* AuGeAs in C2: r2SCAN+rVV10 theoretical density 8.95 g cm⁻³, signed distance to the hull of all other phases (positive above) 36 meV atom⁻¹, cohesive energy 3.72 eV per atom
* zinc-blende CdS in F-43m: r2SCAN+rVV10 theoretical density 4.80 g cm⁻³, signed distance to the hull of all other phases (positive above) -394 meV atom⁻¹, cohesive energy 2.97 eV per atom; vs experiment: density 4.82 g/cm³ (cubic); CdS (P63mc): cohesive energy 538 kJ/mol (heats of formation)
* Au2GeO3 in Cmc21: r²SCAN theoretical density 8.54 g cm⁻³, signed distance to the hull of all other phases (positive above) 262 meV atom⁻¹, cohesive energy 3.89 eV per atom
* BaGa2Sb2O7 in C2: r2SCAN+rVV10 theoretical density 4.99 g cm⁻³, signed distance to the hull of all other phases (positive above) 37 meV atom⁻¹, cohesive energy 4.87 eV per atom